First-principles data

## EtSH adsorbed on Si(111), with one Cl on each top Si atom, associative (non-dissociative) adsorption at 0.87 nm⁻²
r2SCAN+rVV10 results
remark: not checked against measurements
adsorption energy (negative if bound): -0.26 eV

## amorphous In-Zn oxide (In:Zn = 1:2), O atom (bonded to 1 In and 3 Zn; 3.71 Å from the defect) at interstitial H (charge -1; as a hydroxyl; nearest metals Zn at 2.4 Å, In at 2.4 Å, In at 2.8 Å, Zn at 3.0 Å and In at 3.0 Å)
r2SCAN results
remark: such values missed their lab check; a learned potential made the glass; it may ionize in a larger cell; metals trap two of the electrons, and in HSE06 such forms are almost never as stable as charge +1
quadrupole coupling C_Q of ¹⁷O: 2.88 MHz
field-gradient asymmetry η: 0.79

## Ti substituting for Si at the (131) twin boundary in C54 TiSi2, 1.37 solute atoms per nm², with a the shortest axis and c the longest
LAK + Landauer transport results
remark: the same calculation in r2SCAN missed its lab check on pure metals' clean boundaries; may not be converged
specific resistance added to the clean boundary's: -0.040 fΩ m²
specific resistance: 1.87 fΩ m²
mean electron reflection probability: 54.0 %
Landauer conductance per area: 0.2890 ×10¹⁵ S/m²

## CHCHCHCHCHCH(a) → CHCHCHCHCHC(a) + H(a) on the Rh(111) facet
rev-vdW-DF2 results
C-H distance in the transition state (breaking bond): 1.58 Å
magnitude of the transition state's imaginary frequency (rigid slab): 787 cm-1
net Bader charge on the adsorbate in the transition state: -0.53 e
zero-point correction to the forward barrier: -0.16 eV

## rocksalt YBi [Fm3̄m, cubic]
RPBE + Boltzmann transport with electron-phonon scattering results
remark: the same calculation in r2SCAN missed its lab check; without dispersion, so weakly bound layers or chains may lie too far apart
phonon-limited resistivity at 295 K: 26.3 μΩ cm
electron mean free path at 295 K, as ρλ over the phonon-limited resistivity: 24.6 nm

## the reaction Ti(N(CH3)2)2(NH2)Cl* → Ti(N(CH3)2)2(NH2)* + Cl* on N/Ti-terminated TiN(100)
optB88-vdW//rev-vdW-DF2 results
remark: the same calculation in rev-vdW-DF2 missed its lab check; the top lies below the separated reactants or products
activation barrier from the adsorbed reactant: 1.07 eV

## free-electron attachment to vapor-phase TaF₅(NH₃) releasing one fluorine atom and leaving TaF₄(NH₃)⁻ as a loosely bound adduct of its fragments
PBE0-D3(BJ)//ωB97X-D3(BJ) results
remark: not checked against measurements
thermochemical threshold energy at 0 K: 5.19 eV

## lone lithium atom on a free-standing one-layer 1H-MoSe₂ membrane with one missing Se atom in the top face
rev-vdW-DF2 on r2SCAN+rVV10 geometries results
remark: the same calculation in r2SCAN+rVV10 missed its lab check; the top is a crossing of two electronic states
energy relative to the free atom (at the transition state for passing through): 1.39 eV
energy relative to an adatom on the pristine sheet (at the transition state for passing through): 2.80 eV

## W substituting for one Ir atom in the first layer of the Ir(111) surface
r2SCAN+rVV10 on rescaled rev-vdW-DF2 geometries results
remark: the same calculation in rev-vdW-DF2 missed its lab check on pure metals
substitution energy (W taken from solid W, Ir returned to solid Ir): -0.79 eV
segregation energy (from the like site 4.4 Å deep, negative if this site is favored): 0.50 eV

## amorphous oxide with a metal composition of In:Ga:Zn = 3:2:1, In atom (neighbours O at 2.12, 2.12, 2.14, 2.14 and 2.16 Å; nearest metal Zn at 3.07 Å; 2.2 Å from the defect) at an O vacancy (charge +2; the missing O was bonded to 2 In and 1 Ga; nearest metals In at 2.2 Å, Ga at 2.3 Å, In at 2.6 Å, In at 3.0 Å and Ga at 3.4 Å)
HSE06 ΔSCF on r2SCAN geometries results
remark: not checked against measurements; a learned potential made the glass; without the cell's charged background, about 0.2 eV higher per unit of positive charge
core-level In 3d binding-energy shift (relative to its element's mean in the defect-free film): 0.32 eV

## Ge–Si bond oxidation in GeH(SiH₃)F-SiH₃ (SiGe cluster model) by aqueous H₂O₂, 3 additional explicit waters, etchant concentration 1 mol L⁻¹, via a stepwise oxidation mechanism, not the lowest route located
ωB97M-V/C-PCM//B3LYP-D4 results
remark: this method missed its lab check; ωB97M-V's barriers for Ge and SiGe are far above those from measured etch rates
Gibbs energy barrier at 25 °C (largest rise from the reactants or any minimum reached first): 107.5 kJ/mol

## the reaction Ta(NH2)F5* → TaF5* + NH2* on N-terminated ε-TaN(10-11)
harmonic transition-state theory on optB88-vdW//rev-vdW-DF2 results
remark: the same calculation in rev-vdW-DF2 missed its lab check on barriers; a bond is so stretched that an adsorbate may be little more than its pieces; the barrier may be far too high, as the path may not begin at the reactant's lowest pose
log10 of the forward rate constant in s⁻¹ (200 °C): 4.2
log10 of the forward rate constant in s⁻¹ (300 °C): 6.0
log10 of the forward rate constant in s⁻¹ (400 °C): 7.2

## BN [F-43m], interstitial W, in the lowest form on its migration path
HSE06 results
remark: a rival form or path lies close; not checked against measurements
lowest principal value of the elastic dipole (positive if it expands the crystal) (charge +2, Fermi level at the valence band top): 26.6 eV
middle principal value of the elastic dipole (positive if it expands the crystal) (charge +2, Fermi level at the valence band top): 43.7 eV
highest principal value of the elastic dipole (positive if it expands the crystal) (charge +2, Fermi level at the valence band top): 120.0 eV

## InP, C substituting for In (C_In), net charge +1 per defect, number density 1 x 10^20/cm^3, scattering by free charge carriers excluded
PBEsol (partly with r2SCAN force constants) + T-matrix and Boltzmann transport results
remark: the same calculation in r2SCAN missed its lab check on dopants that give free carriers
lattice thermal conductivity at 300 K (with only the defect's mass change): 28.8 W/(m K)

## AlP [F-43m], antiphase boundary on (110), after sliding sideways from the ideal structure
HSE06 on r2SCAN geometries results
remark: not checked against measurements
fault energy: 1116 mJ/m²

## gaseous Nb(NtBu)(NEt2)3⁻, doublet, anion of: (tert-butylimido)tris(diethylamido)niobium (TBTDEN)
ωB97X-D3(BJ) results
shortest Nb-N distance (center to ligand): 1.808 Å
longest Nb-N distance (center to ligand): 2.092 Å
smallest N-Nb-N angle: 96 degrees
largest N-Nb-N angle: 119 degrees

## amorphous oxide with a metal composition of In:Ga:Zn = 4:2:3, O atom (bonded to 4 In; 2.99 Å from the defect) at an O vacancy (charge 0; the missing O was bonded to 3 In and 1 Zn; nearest metals In at 1.8 Å, Zn at 1.8 Å, In at 2.5 Å, In at 3.1 Å and Zn at 3.6 Å)
r2SCAN results
remark: such values missed their lab check; a learned potential made the glass
quadrupole coupling C_Q of ¹⁷O: -3.18 MHz
field-gradient asymmetry η: 0.36

## α-cristobalite SiO₂(101) with 4.9 Q³ silanols/nm², C atom (in a molecule with no bond to the surface; bonded to 2 O and C) of intact adsorbed EtCOOH, θ = 0.61 nm⁻²
HSE06 ΔSCF on r2SCAN+rVV10 geometries results
remark: its lab check passed, but had no case like this
core-level C 1s binding energy (from the vacuum level of the adsorbate-free surface, calibrated to one measured line): 295.13 eV

## monoclinic ZrO₂ [P2₁/c, monoclinic], Si substituting for Zr complexed with N substituting for O (Si_Zr–N_O), charge -1, on the O site with 4 Zr at 2.15 to 2.27 Å, atom: Zr with 6 O at 2.09 to 2.24 Å and 1 N at 2.28 Å, 2.3 Å from the defect
PBEsol ΔSCF on r2SCAN geometries results
remark: such values missed their lab check, which had only other elements
core-level Zr 3d binding-energy shift (relative to the perfect crystal): -0.40 eV

## SiHCH₃* → CH₃* + SiH* on Co(0001)
r2SCAN+rVV10//rev-vdW-DF2 results
remark: not checked against measurements
reaction energy (each species adsorbed separately): 0.47 eV

## Ga-doped 4H-SiC (P6₃mc, 1.56% of Si sites substituted, 7.6×10²⁰ cm⁻³), periodically repeated neutral dopants, h site coordinated by 4 C, r2SCAN lattice constants of the pristine host, site symmetry 3m, no SOC
HSE06 on r2SCAN geometries results
remark: not checked against measurements; another form is close in energy, and other methods may prefer it
Fermi level below the valence band edge (undoped host with as many holes in rigid bands): 0.139 eV
density of states at the Fermi level (undoped host with as many holes in rigid bands): 8.2e+21 per eV per cm³

## aqueous conversion of [Hf(C6H4O2)(OH)4]²⁻ (octahedral, singlet, ligand bound by 2 phenolic O) to [Hf(C6H4O2)(OH)4(H2O)]²⁻ (pentagonal bipyramidal, singlet, ligand bound by 2 phenolic O), balanced by liquid water; ligand, in any protonation state: catecholate
PBE0-D3(BJ)/SMD//B3LYP-D4 with no outer waters results
remark: not checked against measurements
standard Gibbs energy change at 25 °C: 35.7 kJ/mol

## the 180° domain wall on (10-10) in wurtzite Al0.667Sc0.333N, the zigzag inversion boundary IDB*, one random arrangement of 216 sites
r2SCAN+rVV10 results
remark: not checked against measurements
wall energy: 170 mJ/m²
mean barrier for the wall to move one step, held flat: 343 mJ/m²

## HF on O-precovered Ru(0001) (11.8 O/nm²), surface cell area 1.02 nm²
rev-vdW-DF2 results
net Bader charge on the adsorbate: -0.01 e
work function change on adsorption: 0.16 eV
highest harmonic wavenumber of the adsorbate: 3787 cm-1